Computed values

At the r2SCAN+rVV10 level, HgIn2Se4 in P3m1 shows a mass density of 6.32 g/cm³, an energy relative to the most stable decomposition products of 77 meV/atom, a cohesion energy of 2.90 eV/atom and an electronic density of states at the Fermi level N(E<sub>F</sub>) of 0.06 per eV per atom. Measurements on HgIn2Se4 (defect chalcopyrite, I-4) find a density of 6.3 g/cm³.
According to r²SCAN, KRhPtSb<sub>2</sub> in P4/nmm has a mass density of 7.53 g/cm³, a cohesion energy of 3.90 eV/atom and an electronic density of states at the Fermi level N(E<sub>F</sub>) of 0.59 per eV per atom.